DFT results

Crystal	Symmetry	System	Method	Remark	Result	measured
HfZr3Ni2	P4mm	-	AM05	-	average DOS within approximately ±0.2 eV of the Fermi level 0.887 states/eV per atom	-
Sr2PdLiN	P4/mmm	-	PBEsol	-	bulk modulus 51 GPa	-
Cs2PbSeSO8	R3m	-	r2SCAN	-	cell volume per atom 17.4 A^3/atom	-
Ti2SiO	R3m	-	PBEsol	without LO-TO splitting	highest phonon wavenumber at q = 0 (without LO–TO splitting) 510 cm^-1	-
Co3Cu	I4/mmm	-	HSE03	-	magnetic moment per atom 1.49 Bohr magnetons per atom	-
Ga2AlBSb4	P3m1	-1% biaxial strain in the (0001) plane	HSE06	-	average DOS within approximately ±0.2 eV of the Fermi level 0.019 states/eV per atom; strain energy per atom 2.289 meV/atom; ⟨σ_∥⟩ (tension positive) -1.421 GPa	-
PbSn2Te3	P-3m1	-	N12	-	calculated E_g^dir 0.226 eV	-
TaRh7	Fm-3m	-	PET-MAD-S 1.6 (machine-learned potential)	-	bulk modulus 248 GPa	-
LiYTe2	P-3m1	-	PBEsol	-	min. optical phonon freq. at Γ (imag. as negative) 93.28 cm^-1; average electronic part of the relative permittivity 10.00; average lattice thermal conductivity at 300 K 2.637 W/(m·K); κ_lat ⊥ c at 300 K 3.152 W/(m·K); c-axis lattice thermal conductivity at 300 K 1.609 W/(m·K); average lattice thermal conductivity of the isotopically pure crystal at 300 K 2.672 W/(m·K)	-
γ-indium monoselenide	R3m	-	rVV10	-	ΔE_f -0.48 eV/atom	formation enthalpy -118 kJ/mol, or -0.6115 eV/atom (rhombohedral, 298 K)
BaMgOPo	P6_3mc	+3% (0001) biaxial strain	LDA	-	calculated band-gap energy 1.93 eV	-
B2NP	Pmc2_1	ε_biax = +3.6% in the (001) plane, all other strains zero	r2SCAN	-	strain energy per atom 40.72 meV/atom; ⟨σ_∥⟩ (tension positive) 19.57 GPa	-
Ir4CuPd5	P2/m	-	AM05	doubtful: it includes the strain energy of another functional's geometry	mixing energy relative to Ir2Pd3 and Ir2Cu3 in the R-3m structure -19.62 meV/atom	-
Ag2SnF6	P-31m	-	AM05	doubtful	directionally averaged hole effective mass (harmonic mean) 2.650 m₀	-
H2Hg2O3	P-3m1	-	vdW-DF-cx	-	cell volume per atom 11.8 A^3/atom	-
VCu3	I4/mmm	lattice parameters set to VNi3 values	PBEsol+SOC	-	magnetic moment per atom 0.27 Bohr magnetons per atom	-
In5Ga	C2/m	-	r2SCAN	-	ΔE_f 0.04 eV/atom	-
Co2PdSn4	R-3m	-	MACE-MPA-0 (machine-learned potential)	without LO-TO splitting	highest phonon wavenumber at q = 0 (without LO–TO splitting) 200 cm^-1	-
Sr2TlInBr5Cl	P1	-	PBEsol	-	effective mass of electrons 1.08 m₀	-
Ru2PtAl3	Cmmm	under 1.5 GPa	HSE06	-	cell volume per atom 13.3 A^3/atom	-
CaTi2Ir2	I4/mmm	under 5 GPa	r2SCAN	-	average DOS within approximately ±0.2 eV of the Fermi level 0.765 states/eV per atom	-
Tl4SbBi3	P-43m	lattice parameters set to In4SbBi3 values	AM05	-	average DOS within approximately ±0.2 eV of the Fermi level 0.152 states/eV per atom	-
Nb5Pt	Cmmm	-	PBEsol	-	bulk modulus 207 GPa	-
CaAu2SiSTe3	Cm	-	evGW@r2SCAN	-	calculated band-gap energy 1.50 eV	-
ZnSeF	C2	+0.8% biaxial strain in the (001) plane	r2SCAN+D3(BJ)-ATM	-	cell volume per atom 20.4 A^3/atom	-
ScIn5N6	P3m1	-	PBEsol	-	ΔE_f -0.28 eV/atom	-
CdZnSnO4	Imma	-	PET-OMat-S (machine-learned potential)	-	isotropic shear modulus μ (Hill approximation) 51.49 GPa; aggregate Young's modulus Y (VRH) 135.2 GPa; ν (Hill average) 0.312; isotropic aggregate V_P 5.436 km/s; S-wave velocity of the polycrystalline material 2.839 km/s; Debye temperature from elastic constants 398.2 K	-
VNi5	P-62m	-	PBEsol	-	ΔE_f -0.16 eV/atom	-
In3Bi2	P-3m1	lattice parameters set to In3Sb2 values	HSE03	without LO-TO splitting	highest phonon wavenumber at q = 0 (without LO–TO splitting) 111 cm^-1	-
W2AuPd3	Pmm2	-	r2SCAN+SOC	-	average DOS within approximately ±0.2 eV of the Fermi level 0.511 states/eV per atom	-
ordered AgInSe0.5S1.5	C2	-	PBEsol	-	min. optical phonon freq. at Γ (imag. as negative) 27.76 cm^-1	-
ordered Cd0.25Hg0.75Se0.25Te0.75	R3m	-	r2SCAN	-	length of lattice vector a 9.144 angstrom; lattice constant c 11.23 angstrom; volumetric mass density 7.205 g/cm³; mean NN distance 2.749 angstrom	-